DFT results

According to r2SCAN+rVV10, tetragonal (P42/nmc) Hf0.75Zr0.25O2 with Ba on 6.25% of the cation sites and compensating vacancies on 3.12% of the O sites (stress-free, one quasi-random Hf23Zr7Ba2O62 cell) (remark: the tetragonal cell is distorted, and is tetragonal only on average) has a mean Z* of Ba of 2.83 e, a mean Z* of Hf of 5.22 e, a mean Z* of Zr of 5.25 e and a mean Z* of O of -2.62 e.